We ran TASK on r²SCAN geometries on 4H-SiC (P63mc) with Sb on 1.56% of the C sites (7.6×10²⁰ cm⁻³) (periodic array of neutral dopants, site beside 4 Si (hexagonal), at the undoped r2SCAN lattice, site symmetry 3m, no spin-orbit coupling) (remark: not checked against measurements; another form is close in energy, and other methods may prefer it) and found that its electron Fermi energy (EF − Ec) from the unperturbed host band structure at the same carrier concentration is 0.336 eV and its rigid-band density of states at the Fermi level of the undoped host at the same electron concentration is 5.2e+21 per eV per cm³.

When the Σ59 (553)[1-10] symmetric tilt grain boundary in diamond-cubic Si is calculated with PBEsol (remark: from thin grains and few k-points, so it can be tenths of an eV off; the cell has a built-in field; may depend on the cell's size), the topmost occupied level with respect to the bulk VBM is -0.08 eV and the E_LUL − E_CBM,bulk is -0.06 eV.

When the etch step *NbCl4 + *Cl → NbCl5(g) (the Nb is an adatom, and takes Cl from the terrace) on Nb(110) with 0.8 Cl per nm² on its terrace (1.23 nm² cell) is calculated with rev-vdW-DF2//r²SCAN+rVV10 (remark: not checked against measurements), the energy of reaction with the products at infinite separation is 6.70 eV.

When the reaction Mo(MeCp)(CO)2(NO) → O* + C8H7MoNO2* (Mo(MeCp)(CO)2(NO) = dicarbonyl(methylcyclopentadienyl)(nitrosyl)molybdenum) at a full inhibitor layer of butanethiol (bound by BuSH → C4H9S* + ½ H2; 5.9 per nm²) on clean Mo(110) surface (at a gas pressure of 10 Pa, in a 1.54 nm² simulation cell) is calculated with transition-state theory on optB88-vdW//r²SCAN+rVV10 (remark: not checked against measurements; from a constrained structure, not a true saddle; the final products' energy is unknown; the top may be a constrained point on the way into the layer; with estimated vibrations), the log10 of the net turnover frequency in s⁻¹ at 150 °C, neglecting competing reactions is -45.2, the log10 of the net turnover frequency in s⁻¹ at 250 °C, neglecting competing reactions is -37.4 and the log10 of the net turnover frequency in s⁻¹ at 350 °C, neglecting competing reactions is -32.0.